crystal  system  method  remark  result
oxygen vacancy in amorphous indium–zinc oxide (In:Zn atomic ratio 5:1)  sample #4 (174 atoms), Fermi level at the CBM, relative to ½O2  HISS  a learned potential made the glass; not checked against measurements  E_form (q = +2, most stable site) 1.59 eV
interstitial H in amorphous In-Ge-O with an In/Ge atomic ratio of 5/1  sample #6 (155 atoms), Fermi level at the CBM, relative to ½H2  DFT (r2SCAN)  a learned potential made the glass; not checked against measurements  E_form (q = +1, most stable site) -1.57 eV; formation energy at the most stable site in charge state -1 (hydride only at charge -1) 1.21 eV
H_i defect in amorphous In-Ga-Zn oxide, cation ratio In:Ga:Zn = 5:1:6  sample #2 (162 atoms), Fermi level at the CBM, relative to ½H2  HISS  a learned potential made the glass; not checked against measurements; includes a lasting rearrangement of the glass  minimum E_form over sites (q = -1, hydroxyl next to 2 trapped electrons) -0.24 eV